Calculated properties

GeSbTe₃, phosphorus-on-antimony substitution in a sheet, 1-in-8 replacement
functional: vdW-DF-cx
remark: doubtful: it includes the strain energy of another functional's geometry
substitution energy E_sub: 0.70 eV

trigonal Nb₂CuCS₂ (space group P3m1, #156), tantalum-on-niobium substitution (3-fold site), 1-in-8 replacement
functional: SevenNet-l3i5 (machine-learned potential)
substitution energy E_sub: 0.01 eV

La2Ir4AsP3 (space group P-4m2), Ga substituting for As, 1 in 4
functional: r2SCAN+SOC
remark: doubtful: it includes the strain energy of another functional's geometry
substitution energy E_sub: 0.13 eV

monoclinic NaBaTa₂O₆ (space group C2/m, #12), sulfur-on-oxygen substitution (site 2 of 2), 1-in-18 replacement
functional: DFT-r2SCAN
substitution energy E_sub: 3.89 eV

monoclinic FeCo₂AlC (space group P2/m, #10), nickel-on-iron substitution, 1-in-6 replacement
functional: DFT-r2SCAN
substitution energy E_sub: -0.51 eV

tetragonal La₂CoPdC (space group P4/mmm, #123), cadmium-on-palladium substitution, 1-in-6 replacement
functional: r2SCAN-L
remark: doubtful: it includes the strain energy of another functional's geometry
substitution energy E_sub: 0.91 eV

monoclinic Rh₅PtAl₆ (space group C2/m, #12), lead-on-aluminum substitution (next to 6 Al, 2 Pt and 6 Rh), 1-in-18 replacement
functional: DFT-HSE06
substitution energy E_sub: 3.73 eV

tetragonal SrRuRhP₂ (space group I-4m2, #119), hafnium-on-strontium substitution, 1-in-5 replacement
functional: r2SCAN+SOC
remark: doubtful: it includes the strain energy of another functional's geometry
substitution energy E_sub: 3.73 eV

CaPt4Al6 (space group P-6m2), Ge substituting for Al (5-fold site), 1 in 18
functional: optB88-vdW
remark: doubtful: it includes the strain energy of another functional's geometry
substitution energy E_sub: 1.24 eV

rhombohedral Ga₇P₃As₄ (space group R3, #146), bismuth-on-arsenic substitution (site 2 of 2), 1-in-8 replacement
functional: MACE-MPA-0 (machine-learned potential)
substitution energy E_sub: 1.29 eV

cubic V₆IrNi (space group Pm-3, #200), manganese-on-iridium substitution, 1-in-4 replacement
functional: DFT-PBEsol
substitution energy E_sub: 1.15 eV

MgYSn2 (space group P4/mmm), Ca substituting for Mg, 1 in 8
functional: OFR2
remark: doubtful: it includes the strain energy of another functional's geometry
substitution energy E_sub: -0.41 eV